Calculated properties

When an In atom occupying a Si lattice site (In_Si) (8-fold site) in Sc2Pt4AlSi3 (space group P-4m2) (on 1 of 12 sublattice sites) is calculated with PET-OMAD-S (machine-learned potential), the substitution energy is 0.88 eV.
We ran DFT (r2SCAN) on Bi substituting for Cu in Cu2SnTe3 (space group Cm) (1 in 10) and found that its substitution energy is 1.69 eV.
When a Cd atom occupying a Sn lattice site (Cd_Sn) in Sr2SnO4 (space group P42/ncm) (on 1 of 4 sublattice sites) is calculated with DFT (r2SCAN), the substitution energy is 5.58 eV.
When an Au atom occupying a Pd lattice site (Au_Pd) in Rh2PdAl3 (space group P4/mmm) (on 1 of 4 sublattice sites) is calculated with LAK (remark: doubtful: it includes the strain energy of another functional's geometry), the substitution energy is 1.17 eV.
We ran hybrid DFT (HSE06) on an As atom occupying a S lattice site (As_S) (site 1 of 2) in SnHgS2 (space group P3m1) (on 1 of 18 sublattice sites) and found that its substitution energy is 1.65 eV.
We ran PET-MAD-S 1.6 (machine-learned potential) on a Ga atom occupying a B lattice site (Ga_B) in Cr2B (space group I4/mcm) (on 1 of 8 sublattice sites) and found that its substitution energy is 2.95 eV.
When a Te atom occupying a Sb lattice site (Te_Sb) in Ge2SbS3 (space group P-1) (on 1 of 6 sublattice sites) is calculated with DFT (r2SCAN) (remark: doubtful: it includes the strain energy of another functional's geometry), the substitution energy is 0.59 eV.
When a Zr atom occupying a Ca lattice site (Zr_Ca) in CaRh2Ge2 (space group I4/mmm) (on 1 of 5 sublattice sites) is calculated with DFT (PBEsol), the substitution energy is 0.85 eV.